Formula, Space group, Case, Theory, Remark, Result
RhSn2, "Cmce, orthorhombic", r2SCAN-optimized geometry with lattice parameters b < c < a, r2SCAN + spin-orbit coupling, -, "specific Sharvin conductance, (111) plane 0.363 ×10¹⁵ S/m²"
MgCu2-type ZrW2, -, r2SCAN-optimized geometry, r2SCAN + spin-orbit coupling, -, "specific Sharvin conductance, (001) plane 0.475 ×10¹⁵ S/m²; specific Sharvin conductance, (110) plane 0.486 ×10¹⁵ S/m²; specific Sharvin conductance, (111) plane 0.485 ×10¹⁵ S/m²"
RhP3, Im-3, r2SCAN structure, r²SCAN, "its Fermi surface is small, so slight doping could change this greatly", "specific Sharvin conductance, (001) plane 0.0285 ×10¹⁵ S/m²; specific Sharvin conductance, (110) plane 0.0281 ×10¹⁵ S/m²; specific Sharvin conductance, (111) plane 0.0284 ×10¹⁵ S/m²"
HfCoP, Pnma, "r2SCAN structure, axes b < a < c", LAK, "its Fermi surface is small, so slight doping could change this greatly", "specific Sharvin conductance, (111) plane 0.0550 ×10¹⁵ S/m²"
Zr2Sb, "I4/mmm, tetragonal", r2SCAN-optimized geometry, r²SCAN, -, "specific Sharvin conductance, (001) plane 0.271 ×10¹⁵ S/m²; specific Sharvin conductance, (100) plane 0.511 ×10¹⁵ S/m²; specific Sharvin conductance, (110) plane 0.461 ×10¹⁵ S/m²; specific Sharvin conductance, (101) plane 0.502 ×10¹⁵ S/m²; specific Sharvin conductance, (111) plane 0.459 ×10¹⁵ S/m²"
alpha-BaAl2Ge2, -, "structure optimized with r2SCAN, axes chosen so that c > a > b", r2SCAN + spin-orbit coupling, "its Fermi surface is small, so slight doping could change this greatly", "specific Sharvin conductance, (001) plane 0.0146 ×10¹⁵ S/m²; specific Sharvin conductance, (100) plane 0.0232 ×10¹⁵ S/m²; specific Sharvin conductance, (010) plane 0.0351 ×10¹⁵ S/m²; specific Sharvin conductance, (110) plane 0.0341 ×10¹⁵ S/m²; specific Sharvin conductance, (101) plane 0.0205 ×10¹⁵ S/m²; specific Sharvin conductance, (011) plane 0.0333 ×10¹⁵ S/m²"
naldrettite (Pd2Sb), -, "relaxed using the r2SCAN functional, a the shortest axis and b the longest", GGA-PBEsol, -, "specific Sharvin conductance, (111) plane 0.281 ×10¹⁵ S/m²"
SrZnSi, P63/mmc, r2SCAN structure, GGA-PBEsol, -, "specific Sharvin conductance, (0001) plane 0.0758 ×10¹⁵ S/m²; specific Sharvin conductance, (10-10) plane 0.169 ×10¹⁵ S/m²; specific Sharvin conductance, (11-20) plane 0.170 ×10¹⁵ S/m²; specific Sharvin conductance, (10-11) plane 0.161 ×10¹⁵ S/m²"
Ca2Pd3Ge, "R-3m, rhombohedral", -, RPBE, not checked against measurements, "specific Sharvin conductance, (0001) plane 0.453 ×10¹⁵ S/m²; specific Sharvin conductance, (10-10) plane 0.298 ×10¹⁵ S/m²; specific Sharvin conductance, (11-20) plane 0.301 ×10¹⁵ S/m²; specific Sharvin conductance, (10-11) plane 0.317 ×10¹⁵ S/m²; orientation-averaged ballistic conductance per unit area 0.361 ×10¹⁵ S/m²"
W2B, "I4/mcm, tetragonal", r2SCAN-optimized geometry, r2SCAN + spin-orbit coupling, the lattice has imaginary phonons at 295 K in one or more functionals, "specific Sharvin conductance, (001) plane 0.805 ×10¹⁵ S/m²; specific Sharvin conductance, (100) plane 0.703 ×10¹⁵ S/m²; specific Sharvin conductance, (110) plane 0.729 ×10¹⁵ S/m²; specific Sharvin conductance, (101) plane 0.770 ×10¹⁵ S/m²; specific Sharvin conductance, (111) plane 0.759 ×10¹⁵ S/m²"
YCo2B2, "I4/mmm, tetragonal", r2SCAN-optimized geometry, HSE06, -, "specific Sharvin conductance, (001) plane 0.631 ×10¹⁵ S/m²; specific Sharvin conductance, (100) plane 0.399 ×10¹⁵ S/m²; specific Sharvin conductance, (110) plane 0.455 ×10¹⁵ S/m²; specific Sharvin conductance, (101) plane 0.451 ×10¹⁵ S/m²; specific Sharvin conductance, (111) plane 0.463 ×10¹⁵ S/m²"
Zr2Au2In, "P4/mbm, tetragonal", r2SCAN-optimized geometry, r²SCAN, -, "specific Sharvin conductance, (001) plane 0.503 ×10¹⁵ S/m²; specific Sharvin conductance, (100) plane 0.315 ×10¹⁵ S/m²; specific Sharvin conductance, (110) plane 0.304 ×10¹⁵ S/m²; specific Sharvin conductance, (101) plane 0.490 ×10¹⁵ S/m²; specific Sharvin conductance, (111) plane 0.472 ×10¹⁵ S/m²"